Simulation summary

crystal, space group, system, theory, density of states within about 0.4 eV of the Fermi level [states/eV per atom]
monoclinic In8 N5 P3, Pm, "Pb incorporated on the In sublattice (PbIn) (site 5 of 8), sublattice concentration 1/16", HSE, 0.074